Calculated properties

encounter complex in the gas-phase protolytic reaction of RhCl2I with HI yielding RhClI2 and HCl, triplet
functional: ωB97X-D3(BJ)
entropy difference ΔS vs. free reactants (298 K, 1 bar): -136.3 J/(mol K)
total Hirshfeld charge of the reactant 1 fragment: -0.27 e
total spin population on the atoms of the first reactant: 1.98

a shorted capacitor of wurtzite Al0.67Sc0.33N (0001) between Pt(111) electrodes, 8 cation planes thick, ordered alloy with zigzag chains of the rarer cation, fcc Pt strained to fit the film, abrupt single-domain model, with Ga in place of all the outermost cations at its top interface, polarized away from the top interface
functional: LDA on r2SCAN+rVV10 geometries
remark: the same calculation in HSE06 missed its lab check
electron Schottky barrier height with polarization pointing away from the interface: 1.30 eV
conduction-band offset from the electrode Fermi level (P toward the interface): 1.82 eV
hole barrier height for polarization directed away from the interface: 1.52 eV
hole injection barrier at the electrode to which the polarization points: 0.99 eV

cubic Rh (Fm-3m), complex of two manganese atoms replacing two rhodium atoms, 108-site supercell, 4.65 Å apart, on lattice sites 4.66 Å apart, sharing 2 host neighbours, antiparallel moments
functional: PBEsol on rescaled r2SCAN geometries
remark: the same calculation in r2SCAN missed its lab check on indium's pairs in Cu and Ag
binding energy (positive for attraction): -0.006 eV

alpha-quartz GeO2 (P3121), vacancy of Ge next to interstitial H, charge -1, C1 symmetry, local vibrational mode: the highest of 5, mainly a stretch of O-H
functional: PBEsol at r2SCAN's lattice
remark: rough, as the stretch pulls hard on its neighbours
harmonic vibrational frequency (72-site supercell, single k-point): 2208 1/cm

direct conversion of solid ZnBr2 into ZnBr2 vapor, framework structure, space group I41/acd, 16 formula units per primitive cell
functional: r2SCAN-D4//rev-vdW-DF2
remark: the same calculation in rev-vdW-DF2 missed its lab check on differences between like compounds
sublimation energy excluding zero-point and thermal contributions: 140.0 kJ/mol
sublimation enthalpy ΔH_sub at 298 K: 136.5 kJ/mol
D4 vdW part of the vibrationless sublimation energy: 24.0 kJ/mol

(0001) surface of β-Si3N4 covered by 6.0 NH2 and 6.0 NH per nm², reaction N-ZrCl3* + NH3 + NH3 → N-ZrCl2(NH2)* + NH3·HCl (co-reactant's ligand exchange; following N-H* + ZrCl4 → N-ZrCl3* + HCl; the grafted Zr is bonded to one N and three NH2 of the surface), 1.50 nm² cell
functional: RPBE//r2SCAN+rVV10
remark: r2SCAN+rVV10 missed its lab check on barriers
barrier height referenced to the adsorbed state: 0.81 eV
relative energy of the transition state (zero = separated reactants): 0.42 eV
reverse barrier height with respect to an intermediate: 0.46 eV

a-SiO2 with 4.1 F atoms/nm², etch step (*O)SiF3 + FNO(g) → *ONO + SiF4(g) (FNO breaking the last Si-O back bond; once the site has reacted with 2 HF), at the Si that starts bonded to F at 1.56, F at 1.57, F at 1.57 and O at 1.60 Å, whose 1.60 Å bond breaks, 1.45 nm² cell
functional: HSE06-D3(BJ)//r2SCAN+rVV10 with a CCSD(T) cluster correction
remark: not checked against measurements; one patch of a glass that a learned potential made; one site of one small amorphous model; the surface is metastable, as it has a lower form
ΔE_ads prior to reaction (< 0 when bound): -0.37 eV
reaction energy from separated reactants to separated products: 0.25 eV
ΔE (separated reactants → adsorbed products): 0.09 eV

H-terminated Si(100)-(2×1) (one H per dimer atom), band of the O-C stretch of CH3 bonded to O (mixed with the Si-O stretch of O bonded to C and Si; 2 modes per cell) at the reacting site after the step Si-H* + SiPh(OMe)3 → Si-SiPh(OMe)2* + MeOH, 1.2 nm² cell
functional: DFT-PBEsol
remark: the product may have lower forms
harmonic band position averaged over modes with intensities as weights: 1085 1/cm

surface reaction SiH3CH3(a) → CH3(a) + SiH3(a) on Si-terminated NbSi2(10-12) with I preadsorbed at 5.2 atoms nm⁻², 1.53 nm² cell
functional: optB88-vdW//rev-vdW-DF2
remark: the same calculation in rev-vdW-DF2 missed its lab check on clean surfaces' barriers; the surface itself rearranges; the layer rearranges into a higher form than its reference, and a lower one may exist; a lower path, on which other bonds change too, may exist
ETS relative to the gas-phase reactant: 1.66 eV

the reaction CH3CH2OH* → CH3CH2O* + H* on Ru(0001) precovered with 1.3 cod per nm², 1.59 nm² cell, cod: 1,5-cyclooctadiene
functional: harmonic transition-state theory on RPBE//rev-vdW-DF2
remark: the reactant is unbound in this method, so this means little
log₁₀ of the forward rate constant kf (s⁻¹) at 200 °C: 7.0
log₁₀ of the forward rate constant kf (s⁻¹) at 300 °C: 8.0
log₁₀ of the forward rate constant kf (s⁻¹) at 400 °C: 8.6

α-Al2O3, Nb-on-Al substitution, charge +1, spin 1/2, about C1 symmetry, nucleus: Al with 6 O at 1.84 to 1.99 Å, 3.54 Å from the atom with the most spin
functional: PBEsol on HSE06 geometries
remark: the isotropic part lacks core polarization
isotropic ²⁷Al HFCC: 26.1 MHz
²⁷Al anisotropic hyperfine constant b (A∥ = a + 2b): 1.74 MHz

amorphous In-Ga-Zn oxide (In:Ga:Zn = 1:4:1), O atom (bonded to 2 In and 2 Ga; 3.71 Å from the defect) at interstitial H (charge -1; as H on metal; nearest metals In at 1.8 Å, In at 3.0 Å, Ga at 3.1 Å, Ga at 3.2 Å and Ga at 3.2 Å)
functional: DFT-r2SCAN
remark: not checked against measurements; a learned potential made the glass; usually not the lowest form at this charge; includes a lasting rearrangement of the glass; without the cell's charged background, about 0.2 eV higher per unit of positive charge; with the core hole its sign may differ
O 1s binding energy shift without final-state effects, relative to the O average in the defect-free film: 0.37 eV
initial-state O 1s core-level binding energy shift relative to the same atom in the defect-free structure: 0.07 eV

amorphous In-Zn oxide (In:Zn = 1:3), O atom (bonded to 1 In and 3 Zn; 2.75 Å from the defect) at an O vacancy (charge +2; the missing O was bonded to 2 In and 2 Zn; nearest metals Zn at 2.1 Å, Zn at 2.5 Å, In at 2.5 Å, Zn at 2.9 Å and In at 2.9 Å)
functional: DFT-r2SCAN
remark: not checked against measurements; a learned potential made the glass; includes a lasting rearrangement of the glass; without the cell's charged background, about 0.2 eV higher per unit of positive charge; with the core hole its sign may differ
O 1s binding energy shift without final-state effects, relative to the O average in the defect-free film: 0.29 eV
initial-state O 1s core-level binding energy shift relative to the same atom in the defect-free structure: 0.38 eV

amorphous multicomponent oxide with In, Ga and Zn cations in a mole ratio of 2:1:2, O atom (bonded to 2 In and 1 Ga; 3.50 Å from the defect) at an O vacancy (charge 0; the missing O was bonded to 1 In, 1 Ga and 1 Zn; nearest metals Ga at 1.6 Å, In at 1.6 Å, Zn at 2.0 Å, In at 3.3 Å and Zn at 3.4 Å)
functional: LAK on r2SCAN geometries
remark: such values missed their lab check; a learned potential made the glass
¹⁷O NMR quadrupolar coupling parameter C_Q: 4.31 MHz

a shorted capacitor of wurtzite Al0.67Sc0.33N (0001) between Ti-ended TiN(111) electrodes, 8 cation planes thick, ordered alloy with zigzag chains of the rarer cation, rock-salt TiN strained to fit the film, single domain, with 1/3 O added for each outermost cation at its top interface, polarized away from the top interface
functional: spin-polarized r2SCAN+rVV10 on geometries relaxed without spin
remark: the same calculation in HSE06 missed its lab check; the electrode is strained by up to 5.6%; an interface reacted; sensitive to spin; carriers spilled into the film in r2SCAN+rVV10, so barriers and fields reflect a pinned band edge, not the interface
electron Schottky barrier height with polarization pointing away from the interface: -0.11 eV
conduction-band offset from the electrode Fermi level (P toward the interface): 1.81 eV
hole barrier height for polarization directed away from the interface: 3.56 eV
hole injection barrier at the electrode to which the polarization points: 1.64 eV

homogeneous gas-phase protolytic reaction between W(NH2)Br4 and NH3 producing W(NH2)2Br3 and HBr
functional: PBE0-D3(BJ)//ωB97X-D3(BJ)
remark: the same calculation in ωB97M-V missed its lab check on transition metals' reaction enthalpies; strong spin-orbit coupling is left out
enthalpy change from reactants to products at 298 K: 20.2 kJ/mol